First-principles data

We ran LDA (VWN) on Fe2CoNiPd4P4 (I-42m) (remark: doubtful: it includes the strain energy of another functional's geometry) and found that its ΔE_mix vs. P-4m2 FeCoPd2P2 and P-4m2 FeNiPd2P2 is -8.358 meV/atom.